Calculations on an ordered monolayer of the thiol C7H8S (R-SH → RS* + ½ H2, R = benzyl) on bare Al(111) (4.84 molecules per nm², 2 per cell) with rev-vdW-DF2 (remark: this kind of calculation missed its lab check) yield an adlayer thickness from the outermost atom of the uncoated surface to that of the adsorbates, disregarding hydrogen of 7.4 Å.

Calculations on an ordered monolayer of the alcohol C12H26O (R-OH → RO* + H*, R = dodecyl, H* on a surface anion) on bare monoclinic ZrO2(001) (3.73 molecules per nm², 1 per cell) with rev-vdW-DF2 (remark: this kind of calculation missed its lab check) yield an adlayer thickness from the outermost atom of the uncoated surface to that of the adsorbates, disregarding hydrogen of 10.9 Å.